Simulation summary

HSE predicts that Ta3Rh5 in Cmmm has an E_f of -0.7 eV/atom.

SCAN predicts that ordered GeS₀.₅Se₀.₅ in I4₁/amd has an E_f of -0.2 eV/atom.

GGA-PBEsol predicts that TaFe₂In in Fm-3m has an E_f of -0.1 eV/atom.

rVV10 predicts that BiScSeTe₂ in R-3m has an E_f of -0.8 eV/atom.

GGA-PBEsol gives Li2ZnGeTe4 in I-42m an E_f of -0.4 eV/atom.

SevenNet-l3i5 (machine-learned potential) gives SbSO₃F in P2₁/m an E_f of -1.4 eV/atom.

r²SCAN gives CaCo₃ZnAl in P2/m an E_f of -0.1 eV/atom.

SG4 predicts that InGa2P2Sb in Cm has an E_f of -0.1 eV/atom.

MACE-MPA-0 (machine-learned potential) predicts that TaNbW2 in Imm2 has an E_f of -0.1 eV/atom.

r2SCAN+D3(BJ)+SOC predicts that Mg₃STe₂ in Imm2 has an E_f of -1.2 eV/atom.

LDA predicts that HgZn4Te5 in P3m1 (remark: doubtful: it includes the strain energy of another functional's geometry) has an E_f of -0.3 eV/atom.

PET-OMat-S (machine-learned potential) gives Ga5AlN4As2 in P3m1 an E_f of -0.3 eV/atom.

optB86b-vdW gives ordered Ge₀.₇Si₀.₃ in R3m (remark: doubtful: it includes the strain energy of another functional's geometry) an E_f of 0.0 eV/atom.

GGA-PBEsol gives TaRuNiZn in F-43m an E_f of -0.2 eV/atom.

SevenNet-0 (machine-learned potential) gives LaSb2O4I in P4/mmm an E_f of -2.0 eV/atom.

HSE gives La₄Zr₄BiPb₃ in I4mm an E_f of -0.6 eV/atom.